Simulation summary

rearranged form of α-cristobalite SiO2(101) with NH2, after replacing 3.7 NH2 per nm² by Cl, lateral cell area of 1.63 nm² | HSE06//r2SCAN+rVV10 (remark: the surface is metastable, as it has a lower form) | highest occupied state of the slab's upper half relative to the vacuum level: -7.70 eV | conduction band edge of the slab's upper half on the absolute (vacuum) scale: -1.26 eV
(0001) surface of β-Si3N4 at initial F and NH coverages of 6.0 and 6.0 nm⁻², respectively, after substitution of 3 F for each of 0.7 N atoms per nm², lateral cell area of 1.50 nm² | r2SCAN+rVV10 (remark: a rebuilt layer, which a real surface needn't reach) | highest occupied state of the slab's upper half relative to the vacuum level: -6.47 eV | conduction band edge of the slab's upper half on the absolute (vacuum) scale: -1.15 eV
Si(110), with one H on each top Si atom, after adsorbing 9.6 H per nm², 1.25 nm² cell | r2SCAN+rVV10 (remark: a rebuilt layer, which a real surface needn't reach; this method missed its lab check on level shifts) | highest occupied state of the slab's upper half relative to the vacuum level: -5.50 eV | conduction band edge of the slab's upper half on the absolute (vacuum) scale: -3.58 eV
hydroxylated β-Ga2O3(010) (5.8 terminal and 5.8 bridging OH/nm²) after adsorption of 0.7 HCl/nm², lateral cell area of 1.37 nm² | HSE06//r2SCAN+rVV10 | highest occupied state of the slab's upper half relative to the vacuum level: -8.06 eV | conduction band edge of the slab's upper half on the absolute (vacuum) scale: -3.34 eV
hydroxylated rutile SnO2(110), with 4.7 terminal OH and 4.7 bridging OH per nm², after replacing 7.0 OH per nm² by F, 1.29 nm² cell | r2SCAN+rVV10 (remark: sensitive to the slab's thickness) | highest occupied state of the slab's upper half relative to the vacuum level: -9.25 eV | conduction band edge of the slab's upper half on the absolute (vacuum) scale: -6.99 eV
originally bare a-HfO2 slab with 7.5 S atoms/nm² substituted on O sites, lateral cell area of 1.20 nm² | r2SCAN+rVV10 (remark: a rebuilt layer, which a real surface needn't reach; one patch of a glass that a learned potential made; the slab may be too thin) | highest occupied state of the slab's upper half relative to the vacuum level: -7.06 eV | conduction band edge of the slab's upper half on the absolute (vacuum) scale: -4.18 eV
fluorinated bixbyite In2O3(111) (3.4 bridging F/nm²) after adsorption of 1.1 HF/nm², lateral cell area of 1.78 nm² | HSE06//r2SCAN+rVV10 (remark: a rebuilt layer, which a real surface needn't reach) | highest occupied state of the slab's upper half relative to the vacuum level: -7.91 eV | conduction band edge of the slab's upper half on the absolute (vacuum) scale: -5.12 eV
initially bare Si0.5Ge0.5(100), with buckled dimers (p(2×2)), after adsorbing 16.3 F per nm², lateral cell area of 1.23 nm² | r2SCAN+rVV10 (remark: a rebuilt layer, which a real surface needn't reach; one random arrangement of the alloy; this method missed its lab check on level shifts) | highest occupied state of the slab's upper half relative to the vacuum level: -6.46 eV | conduction band edge of the slab's upper half on the absolute (vacuum) scale: -4.92 eV